Calculated properties

LDA gives triclinic C₂₇H₂₀OSe₂ (P1̄) an electron effective mass m* of 3.92 m_0. HSE predicts that cubic AlFeNbMg (F4̄3m) has an electron effective mass m* of 0.33 m_0. r²SCAN predicts that trigonal BiCs₃As₆Se₁₂ (P3̄) has an electron effective mass m* of 0.39 m_0. HSE predicts that MgMoN2 (P63/mmc) (+0.5% uniaxial strain along [11-20]) has an electron effective mass m* of 0.50 m_0. LDA gives Cs2Hg2Br2I3Cl (Pm) (-0.8% uniaxial strain along [001]) an electron effective mass m* of 0.37 m_0. LDA gives monoclinic Y₃Li₂NaS₆ (C2/m) (remark: doubtful) an electron effective mass m* of 0.49 m_0. r2SCAN-L gives triclinic TiHfMg₂N₄ (P1) (remark: doubtful: the cells may differ in a second way, such as a distortion that only some of them made, so their differences needn't come from the stated change) an electron effective mass m* of 0.51 m_0. LDA predicts that triclinic C₆H₈B₂Te₄ (P1̄) has an electron effective mass m* of 1.80 m_0. r²SCAN gives monoclinic Pb₃Ge₅Se₂Te₆ (Cm) (uniaxial [100] strain of -0.5%) an electron effective mass m* of 0.42 m_0. r²SCAN gives cubic PbZrO3 (Pm-3m) an electron effective mass m* of 0.29 m_0. PBEsol+D3(BJ) predicts that orthorhombic ordered AlP₀.₅As₀.₅ (Pmn2₁) (uniaxial [010] strain of -2.4%) has an electron effective mass m* of 0.32 m_0. HSE06+D3 gives trigonal Al₆Se₅S (P3m1) an electron effective mass m* of 0.50 m_0. PBEsol+D3(BJ) predicts that orthorhombic Zn₄CdS₂Se₃ (Imm2) ((100) plane strained biaxially by -1%) has an electron effective mass m* of 0.13 m_0. optB88-vdW predicts that C10H2I2O2S2 (P21/c) (at 1.5 GPa) has an electron effective mass m* of 2.38 m_0. MS2 predicts that rhombohedral Bi₆TeO₁₂ (R3̄) has an electron effective mass m* of 0.91 m_0. rVV10 predicts that C2H6Cl5TaTe (Cmc21) (at 3 GPa) (remark: doubtful) has an electron effective mass m* of 2.96 m_0. optB86b-vdW+U predicts that tetragonal CdLi₂SiSe₄ (I4̄2m) has an electron effective mass m* of 0.19 m_0. LAK predicts that tetragonal CuThNO (P4/nmm) has an electron effective mass m* of 0.37 m_0. HSE gives monoclinic GeO₂ (P2₁/c) an electron effective mass m* of 0.41 m_0. GGA-PBEsol gives Co4P4Se3S (R3) (remark: doubtful: two programs disagree under PBEsol) an electron effective mass m* of 3.15 m_0. PBEsol+D3(BJ) gives tetragonal CdKRbO₂ (I4mm) ((001) plane strained biaxially by -1.5%) an electron effective mass m* of 0.66 m_0. LDA gives hexagonal InSeBr (P6₃mc) (remark: doubtful) an electron effective mass m* of 0.42 m_0. optB88-vdW predicts that cubic GeH₄ (I4̄3m) (pressure: 1 GPa) has an electron effective mass m* of 0.85 m_0. r²SCAN predicts that monoclinic CdCu₂SiO₂Te₂ (C2) has an electron effective mass m* of 0.16 m_0.